At the vdW-DF2 level, Ba4BiSe2 (space group I41/amd) shows a density of states N(E) averaged over approximately E$_F$ ± 0.4 eV of 0.685 states/eV per atom.